First-principles data

Within PET-OMat-S (machine-learned potential), NpSb₂Y [P4/mmm] is found to have a bulk modulus of 56 GPa.

Within DFT-PBEsol, Hf₂Mg₃Pd₆Ti [Cmmm] is found to have a bulk modulus of 100 GPa.